Calculated properties

When VGe2I6 (C2/m) is calculated with r²SCAN+rVV10, the mean distance from the Ge site to its 6 nearest neighbours is 2.988 Å.

When Ge6Se5Te (C2/m) is calculated with DFT (r2SCAN), the mean distance from the Ge site to its 6 nearest neighbours is 2.845 Å.